PtNiCo6Si8 in R3 by GGA-PBE → density 7.572 g/cm³, mean distance to the nearest neighbour 2.329 Å, lattice constant a 6.348 Å, lattice constant c 15.68 Å, mean distance from Pt to its 13 nearest neighbours 2.627 Å, mean distance from Ni to its 13 nearest neighbours 2.553 Å